First-principles data

amorphous oxide of Ga and Zn in the atomic ratio 5:1, nearest metal to an H on metal at interstitial H (charge -1) / r²SCAN (remark: such values missed their lab check; a learned potential made the glass; some sites include a lasting rearrangement of the glass; most sites probably have a lower form) / zinc-67 quadrupolar coupling magnitude C_Q averaged across 6 sites where the atom is zinc: 17.8 MHz / ⁶⁷Zn NMR quadrupolar coupling magnitude abs(C_Q), lowest of 6 Zn sites: 9.2 MHz / largest absolute ⁶⁷Zn quadrupole coupling constant C_Q among 6 sites occupied by Zn: 25.7 MHz / variability (1 SD) in the magnitude of the ⁶⁷Zn QCC (C_Q) across 6 Zn-occupied sites: 5.6 MHz / mean abs(C_Q) of ⁷¹Ga for 26 sites with Ga as that atom: 22.3 MHz / min abs(C_Q) of ⁷¹Ga for 26 sites with Ga as that atom: 5.2 MHz
shorted thin-film capacitor of wurtzite-structured Al0.67Sc0.33N(0001) with Ti-terminated TiN(111) as top and bottom electrodes, 8 cation planes thick, ordered alloy with zigzag chains of the rarer cation, rock-salt TiN strained to fit the film, abrupt single-domain model, with Pt in place of the metal of the electrode's first plane at its top interface, at the top electrode / RPBE on r2SCAN+rVV10 geometries (remark: the same calculation in r2SCAN+rVV10 missed its lab check; the electrode is strained by up to 5.6%; an electrode reconstructed; includes any change in the interface's bonding) / change in electron Schottky barrier height on polarization reversal (P away from minus toward the electrode): -0.59 eV
amorphous phase of In-Ga-Zn-O with 3:2:1 cation stoichiometry, O atom (bonded to 3 In; to 4 In without the defect; 2.40 Å from the defect) at an O vacancy holding two H (charge +2; as one H on metal and a hydroxyl; the missing O was bonded to 2 In, 1 Ga and 1 Zn; nearest metals Zn at 1.8 Å, Ga at 1.9 Å, In at 2.8 Å, In at 2.8 Å and In at 3.2 Å) / r²SCAN (remark: such values missed their lab check; a learned potential made the glass; the sign means little, as η is near 1) / ¹⁷O C_Q: -4.69 MHz / EFG asymmetry parameter η: 0.97
α-cristobalite SiO2(101) with 4.9 single silanols per nm², band of the bend of CH bonded to two C and Hf (the 2nd highest in wavenumber of 6 such; 2 modes per cell) at the reacting site after the step O-H* + HfCp2Me2 → O-Hf(C5H5)2Me* + CH4, 1.6 nm² cell / rev-vdW-DF2 (remark: not checked against measurements; the product may have lower forms) / IR intensity per cell with the field normal to the surface: 0.2 km/mol